Calculated properties

Formula; System; Method; Remark; Result
amorphous mixed oxide of indium, gallium and zinc in the atomic proportions 4:2:3; O atom (bonded to 1 In and 2 Ga at 1.82 to 2.09 Å), quenched structure 5, no defects; HSE06 on r2SCAN geometries; "such values missed their lab check; a learned potential made the glass"; nuclear quadrupole coupling constant C_Q of ¹⁷O 6.02 MHz
amorphous InGaZnO4; O atom (bonded to 2 In and 1 Ga at 1.80 to 2.39 Å), defect-free, quenched sample 3; r2SCAN with semicore states; "such values missed their lab check; a learned potential made the glass"; nuclear quadrupole coupling constant C_Q of ¹⁷O 4.35 MHz
amorphous indium gallium oxide with an atomic In:Ga ratio of 2:1; O atom (bonded to 1 In and 2 Ga at 1.81 to 2.08 Å), quenched structure 1, no defects; r2SCAN with semicore states; "such values missed their lab check; a learned potential made the glass"; nuclear quadrupole coupling constant C_Q of ¹⁷O 4.86 MHz
amorphous mixed oxide of indium, gallium and zinc in the atomic proportions 3:1:1; "O atom (bonded to 2 In and 2 Ga; to 2 In and 1 Ga without the defect; 3.57 Å from the defect) at interstitial H (charge -1; as H on metal; nearest metals Ga at 1.7 Å, In at 1.8 Å, Zn at 2.7 Å, In at 3.2 Å and In at 3.3 Å)"; HSE06 on r2SCAN geometries; "such values missed their lab check; a learned potential made the glass; usually not the lowest form at this charge"; nuclear quadrupole coupling constant C_Q of ¹⁷O 2.71 MHz
amorphous In-Ga-Zn oxide (In:Ga:Zn = 2:1:2); O atom (bonded to 2 In and 1 Ga at 1.82 to 2.11 Å), defect-free, quenched sample 4; HSE06 on r2SCAN geometries; "such values missed their lab check; a learned potential made the glass"; nuclear quadrupole coupling constant C_Q of ¹⁷O 5.04 MHz
amorphous Ga2O3; "O atom (bonded to 3 Ga; 3.38 Å from the defect) at interstitial H (charge +1; as a hydroxyl; nearest metals Ga at 2.5 Å, Ga at 2.6 Å, Ga at 2.9 Å, Ga at 3.0 Å and Ga at 3.3 Å)"; HSE06 on r2SCAN geometries; "such values missed their lab check; a learned potential made the glass"; nuclear quadrupole coupling constant C_Q of ¹⁷O 6.27 MHz
amorphous mixed oxide of indium, gallium and zinc in the atomic proportions 4:1:1; "O atom (bonded to 3 In and 1 Zn; 3.18 Å from the defect) at an O vacancy holding one H (charge +1; as H on metal; the missing O was bonded to 4 In; nearest metals In at 2.0 Å, In at 2.3 Å, In at 2.6 Å, In at 2.6 Å and In at 3.5 Å)"; r2SCAN; "such values missed their lab check; a learned potential made the glass"; "nuclear quadrupole coupling constant C_Q of ¹⁷O 1.70 MHz; quadrupolar asymmetry 0.45"
amorphous In-Zn oxide (In:Zn = 1:5); "O atom (bonded to 2 In and 2 Zn; 3.01 Å from the defect) at an O vacancy holding two H (charge 0; as two H on metals; the missing O was bonded to 3 In; nearest metals In at 2.0 Å, In at 2.3 Å, In at 2.8 Å, Zn at 3.5 Å and Zn at 3.6 Å)"; LAK on r2SCAN geometries; "such values missed their lab check; a learned potential made the glass"; nuclear quadrupole coupling constant C_Q of ¹⁷O 1.06 MHz
amorphous indium gallium oxide with an atomic In:Ga ratio of 1:1; "O atom (bonded to 3 Ga; 2.82 Å from the defect) at interstitial H (charge -1; as a hydroxyl; nearest metals Ga at 2.4 Å, Ga at 2.4 Å, Ga at 2.6 Å, In at 2.9 Å and In at 3.1 Å)"; HSE06 on r2SCAN geometries; "such values missed their lab check; a learned potential made the glass; it may ionize in a larger cell; metals trap two of the electrons, and in HSE06 such forms are almost never as stable as charge +1; includes a lasting rearrangement of the glass"; nuclear quadrupole coupling constant C_Q of ¹⁷O 5.14 MHz
amorphous gallium zinc oxide with an atomic Ga:Zn ratio of 5:1; O atom (bonded to 2 Ga and 1 Zn at 1.82 to 2.09 Å), quenched structure 2, no defects; r2SCAN with semicore states; "such values missed their lab check; a learned potential made the glass"; nuclear quadrupole coupling constant C_Q of ¹⁷O 5.86 MHz
amorphous In-Ga-Zn oxide (In:Ga:Zn = 1:3:2); "O atom (bonded to 1 In, 2 Ga and 1 Zn; 3.34 Å from the defect) at an O vacancy holding two H (charge +2; as one H on metal and a hydroxyl; the missing O was bonded to 1 Ga and 3 Zn; nearest metals Ga at 1.7 Å, Zn at 2.1 Å, Zn at 2.2 Å, Zn at 2.7 Å and Ga at 3.0 Å)"; r2SCAN; "such values missed their lab check; a learned potential made the glass; includes a lasting rearrangement of the glass"; "nuclear quadrupole coupling constant C_Q of ¹⁷O 3.64 MHz; quadrupolar asymmetry 0.21"
amorphous mixed oxide of indium, gallium and zinc in the atomic proportions 1:1:2; "O atom (bonded to 1 In, 1 Ga and 2 Zn; 2.43 Å from the defect) at an O vacancy (charge +2; the missing O was bonded to 2 In and 2 Zn; nearest metals In at 2.0 Å, Zn at 2.4 Å, In at 2.5 Å, Zn at 3.2 Å and Zn at 3.3 Å)"; r2SCAN; "such values missed their lab check; a learned potential made the glass; includes a lasting rearrangement of the glass"; "nuclear quadrupole coupling constant C_Q of ¹⁷O -2.95 MHz; quadrupolar asymmetry 0.67"
amorphous mixed oxide of indium, gallium and zinc in the atomic proportions 2:1:1; "O atom (bonded to 2 In and 1 Ga; to 2 In, 1 Ga and 1 Zn without the defect; 3.91 Å from the defect) at interstitial H (charge +1; as a hydroxyl; nearest metals Zn at 2.4 Å, In at 2.6 Å, Zn at 2.6 Å, Ga at 2.7 Å and In at 2.8 Å)"; LAK on r2SCAN geometries; "such values missed their lab check; a learned potential made the glass; includes a lasting rearrangement of the glass"; nuclear quadrupole coupling constant C_Q of ¹⁷O 3.77 MHz
amorphous mixed oxide of indium, gallium and zinc in the atomic proportions 3:2:1; O atom (bonded to 3 In and 1 Zn at 1.93 to 2.27 Å), quenched structure 2, no defects; HSE06 on r2SCAN geometries; "such values missed their lab check; a learned potential made the glass"; nuclear quadrupole coupling constant C_Q of ¹⁷O -1.67 MHz
amorphous mixed oxide of indium, gallium and zinc in the atomic proportions 1:2:1; "O atom (neighbours Ga at 1.88 Å (which has 4 O), Ga at 1.94 Å (4 O), In at 2.16 Å (5 O), Zn at 2.29 Å (4 O); 2.33 Å from the defect) at an O vacancy (charge +2; the missing O was bonded to 2 Ga and 1 Zn; nearest metals Zn at 2.2 Å, Ga at 2.3 Å, Ga at 2.3 Å, Ga at 3.0 Å and Ga at 3.2 Å)"; HSE06 on r2SCAN geometries; "such values missed their lab check; a learned potential made the glass"; "nuclear quadrupole coupling constant C_Q of ¹⁷O -3.76 MHz; quadrupolar asymmetry 0.53"
amorphous gallium zinc oxide with an atomic Ga:Zn ratio of 1:1; "O atom (bonded to 1 Ga and 2 Zn; 3.09 Å from the defect) at interstitial H (charge -1; as H on metal; nearest metals Zn at 1.7 Å, Zn at 1.9 Å, Ga at 2.4 Å, Ga at 3.2 Å and Zn at 3.3 Å)"; r2SCAN; "such values missed their lab check; a learned potential made the glass; usually not the lowest form at this charge"; "nuclear quadrupole coupling constant C_Q of ¹⁷O -3.24 MHz; quadrupolar asymmetry 0.88"